DFT results

| crystal | space group | case | functional | remark | formation energy [eV] |
|---|---|---|---|---|---|
| triclinic bismuth sulfide (Bi2S3) | P-1 | neutral bismuth vacancy (V_Bi) (site 1 of 3), Bi-rich limit, 30-atom supercell | r2SCAN+D3(BJ) | - | 3.1 |
| orthorhombic ZrSb (zirconium antimonide) | Cmcm | neutral antimony vacancy (V_Sb) (9-fold site), Sb-rich limit, 36-atom supercell | PBEsol | - | 3.2 |
| triclinic intermetallic Mo2NiAl9 | P1 | neutral molybdenum-on-aluminum antisite defect (Mo_Al) (site 5 of 5), 36-atom supercell, referenced to the pure elements | r2SCAN+rVV10 | doubtful: it includes the strain energy of another functional's geometry | 0.7 |
| RbKAlF5 | Pmmm | neutral K vacancy, 32-atom cell, from the pure elements | r2SCAN | - | 7.3 |
| BiFeAl2O6 | R3 | neutral Al vacancy (site 2 of 2), 40-atom cell, from the pure elements | optB88-vdW | not the ground state; doubtful: it includes the strain energy of another functional's geometry | 8.7 |
| Zr6RhSn | Pm-3 | neutral Zr-on-Sn antisite, 32-atom cell, from the pure elements | SCAN+rVV10 | doubtful: it includes the strain energy of another functional's geometry | 2.2 |
| rhombohedral intermetallic YRh4Ga2Al | R-3m | neutral aluminum-on-rhodium antisite defect (Al_Rh) (14-fold site), 32-atom supercell, referenced to the pure elements | r2SCAN | - | 1.4 |
| trigonal intermetallic La2Au3Zn6 | P31m | neutral gold-on-lanthanum antisite defect (Au_La), 33-atom supercell, referenced to the pure elements | PET-OMat-S (machine-learned potential) | - | 2.3 |